samarium beryllium chromium sulfide Sm3BeCrS7 in P6_3, #173; r²SCAN; molecular-field ordering temperature without the contribution of the 4f moments 179 K; Curie–Weiss temperature excluding 4f moments -153 K
Sm3MnAlS7 in P63; r²SCAN; molecular-field ordering temperature without the contribution of the 4f moments 345 K; energy span of the magnon dispersion 36 meV; spin-wave velocity along the fastest direction 17 km s⁻¹
neodymium beryllium chromium sulfide Nd3BeCrS7 in P6_3, #173; r²SCAN; molecular-field ordering temperature without the contribution of the 4f moments 170 K; Curie–Weiss temperature excluding 4f moments -142 K